With PBEsol, we obtain for Ca2YS3 in P-3m1 a C33 of 122.9 GPa, a C44 of 62.67 GPa, a VRH Poisson's ratio of 0.228, a longitudinal sound speed in the polycrystalline material of 6.378 km s⁻¹, a transverse elastic wave velocity in the polycrystal of 3.787 km s⁻¹ and a Debye characteristic temperature from elastic data of 449.4 K.
Calculations on PbSi6CGe6 in R3m with PBEsol (remark: doubtful) yield an electronic DOS in a window of about ±0.4 eV centered on the Fermi energy of 0.150 states/eV per atom.
With rev-vdW-DF2, we obtain for Mo2W2SeTe7 in Cm (+2% biaxial (100) strain at constant perpendicular cell length) a computed direct gap E_g,dir of 0.772 eV.
Calculations on Fe3CoSi4 in R3 (+3.6% biaxial strain in the (0001) plane, other dimensions held) with r²SCAN yield a total magnetic moment per atom of 0.46 μ_B/atom.
With r²SCAN, we obtain for Sn4PbSe5 in I4/m (-1.2% uniaxial strain along [100]) an energy difference ΔE with respect to the unstrained lattice of 1.222 meV/atom and a uniaxial tensile stress (negative in compression) of -1.152 GPa.
With PBEsol, we obtain for Pd3Cu3V2 in Fmmm an enthalpy of formation of 0.00 eV/atom.
Calculations on AgAlSnO4 in I-4 with HSE06 yield a computed direct gap E_g,dir of 1.255 eV.
Calculations on AlNi6Mn in P4/mmm with r²SCAN yield a density of 8.129 g/cm^3, an average nearest-neighbor distance of 2.494 Å, a length of lattice vector a of 3.548 Å, a lattice constant c of 7.043 Å and a mean distance between the aluminum site and the 12 closest atoms of 2.496 Å.
Calculations on SrBaNa2B2O6 in Cm ((100) biaxial strain, ε = +1%) with HSE06 yield a length of lattice vector a of 9.327 Å, a unit-cell edge length b of 5.541 Å, a lattice constant c of 6.222 Å, a density of 4.084 g/cm^3, an average nearest-neighbor distance of 1.753 Å and a minimum distance from Ba to its nearest neighbors of 2.709 Å.
Calculations on RuZrTi2N4 in P-6m2 with HSE06 yield an electronic DOS in a window of about ±0.2 eV centered on the Fermi energy of 0.574 states/eV per atom.
With PBEsol, we obtain for AgBC4P4 in P-43m a lowest ω_opt(Γ) (< 0 if imaginary) of -54.45 cm⁻¹, an ε_∞ (isotropic average) of 3.885, an E_onset (α = 10 μm⁻¹) of 3.010 eV, a reflectivity R(λ = 589 nm) of 18.10 %, a refractive index at a wavelength of 589 nm of 2.481 and an imaginary part of the refractive index at 589 nm of 0.000.
With HSE06, we obtain for MoTaTi2Se8 in Cm a total magnetic moment per atom of 0.08 μ_B/atom.